DFT results

Calculations on Zr4RuSi4 [C2/m] (+3.6% shear deformation between [010] and [001]) with PBEsol+DMFT yield a largest long-lived d-shell local moment in the paramagnetic state of 0.061 μ_B, a maximum short-time (τ = 0) d-shell moment of 1.468 μ_B and a quasi-particle mass in units of the bare band mass of 1.036.

With PBEsol+DMFT, we obtain for CoRu5Sn6 [C2/m] a largest long-lived d-shell local moment in the paramagnetic state of 1.290 μ_B, a maximum short-time (τ = 0) d-shell moment of 1.701 μ_B and a quasi-particle mass in units of the bare band mass of 2.208.

With PBEsol+DMFT, we obtain for TiVSn2S8 [P-3m1] (-3.6% (0001) biaxial strain, out-of-plane dimension fixed) a largest long-lived d-shell local moment in the paramagnetic state of 0.767 μ_B, a maximum short-time (τ = 0) d-shell moment of 1.894 μ_B and a quasi-particle mass in units of the bare band mass of 1.685.

With PBEsol+DMFT, we obtain for Pd15AgSn4 [P4/mmm] a largest long-lived d-shell local moment in the paramagnetic state of 0.046 μ_B, a maximum short-time (τ = 0) d-shell moment of 0.673 μ_B and a quasi-particle mass in units of the bare band mass of 1.042.